B1 KF, (001) face, 16.3 Å thick film; PBE+D3(BJ); calculated band gap 5.2 eV; vs experimental value: bulk KF (NaCl structure, Fm-3m): band gap = 11.0 eV (approximate value)